Calculated properties

formula; space group; case; functional; bulk modulus K [GPa]
NbFeB; P-62m; -; PBE; 260
orthorhombic K2BaWO5; Imm2; -; r²SCAN; 61
hexagonal La2AgAl3; P6/mmm; -; r²SCAN; 62
TlY2O3Cl3; P-3m1; -; r2SCAN+rVV10; 43
PrRh2B2; Fddd; no spin; PBE; 167
orthorhombic MoRhSi; Pnma; spin polarization neglected; r²SCAN; 255
rhombohedral lithium hexafluorotantalate; R-3; -; r2SCAN+rVV10; 22
cubic HfTaOs2; Fm-3m; -; PBE; 252
tetragonal Y2MgSn2; P4/mbm; -; r²SCAN; 66
CaPtAl; Pnma; -; PBE; 83
monoclinic Gd3Re2B10; P2/m; -; PBE; 204
monoclinic Tl2Pt3Se4; P2/m; -; r2SCAN+rVV10; 58